Simulation summary

Calculations on a sheet of Y4C4IBr3 with r²SCAN (remark: doubtful: it includes the strain energy of another functional's geometry) yield an energy of mixing from YCI and YCBr as such sheets of 0.655 meV/atom.